Simulation summary

* Sr<sub>3</sub>Cu<sub>2</sub>Ge<sub>4</sub> (C2/m): r2SCAN mean Sr Bader volume 19.9 Å³, mean Cu Bader volume 20.7 Å³, mean Ge Bader volume 28.2 Å³
* PdPtBi<sub>4</sub> (P2<sub>1</sub>/c): r²SCAN+rVV10 Im ε<sub>inter</sub> at ħω = 3 eV 13, Im ε<sub>inter</sub> at ħω = 5 eV 5.7
* Sr2Au9Al3 (C2/c): r2SCAN plasma frequency ω<sub>p</sub> 3.81 eV, r.m.s. Fermi speed 5.80 ×10⁵ m/s, λ × ρ<sub>0</sub> 21.1 ×10⁻¹⁶ Ω m², lowest plasma frequency ω<sub>p</sub> 3.09 eV, max. plasma freq. 4.26 eV, resistivity × MFP along the best axis 17.2 ×10⁻¹⁶ Ω m²
* Ba<sub>2</sub>Zn<sub>3</sub>Ga (Fmmm): r2SCAN unscreened plasma energy of the conduction electrons 3.28 eV, minimum unscreened plasma energy over polarizations 2.61 eV, lowest volume plasmon energy E<sub>p</sub> 9.51 eV, localized surface plasmon resonance quality factor −ε<sub>1</sub>/ε<sub>2</sub> at 633 nm 1.0, solar absorptance α<sub>s</sub> (opaque) 40 %, luminous transmittance T<sub>lum</sub> for a 10 nm thin film 54 %
* AuRu<sub>2</sub>O<sub>3</sub>F<sub>6</sub> (Cm): r2SCAN mean Bader effective charge Q<sub>B</sub> of Au 1.28 e, mean Bader effective charge Q<sub>B</sub> of Ru 2.31 e, mean Bader effective charge Q<sub>B</sub> of O -0.79 e, mean Bader effective charge Q<sub>B</sub> of F -0.59 e
* Sc<sub>6</sub>MgHf (P4/mmm): r2SCAN d(log moment)/d(log volume) 1.18, incompressibility K 56.9 GPa
* Ba<sub>2</sub>Zn<sub>2</sub>O<sub>2</sub>TeSe (P3m1): r²SCAN + SOC spin splitting of the valence band 0.00 meV, SOC-induced conduction-band spin splitting 0.00 meV, conduction-band spin-splitting coefficient α 0.13 eV Å
* Sc<sub>3</sub>Se<sub>4</sub> (Cmmm): r2SCAN width of the hyperbolic frequency range 0.03 eV, ⟨ε<sub>2</sub>^inter⟩ (800–2500 nm) 0.61